Q: What does r2SCAN ΔSCF on r2SCAN+rVV10 geometries give for a Sb atom (in C5H14OSbSeSi; bonded to O and Se, and to O of the surface) of the adsorbed product of the step O-Sb(OEt)2* + Se(SiMe3)2 → O-Sb(OEt)(Se(SiMe3))* + SiMe3(OEt) (earlier: Sb(OEt)3 binds at O-H and loses OEt as EtOH) on (101) surface of α-cristobalite SiO2 with a single-silanol density of 4.9 nm⁻² (adsorbate coverage of 0.61 per nm²) (remark: its lab check passed, but had no case like this; its calibration, in a metal, may not carry over; the product may have lower forms; less sure, as electrons probably drifted into a level that the hole pulls down)?
A: The Sb 3d5/2 binding energy (referenced to the vacuum level of the adsorbate-free surface, calibrated to one measured line) is 535.87 eV.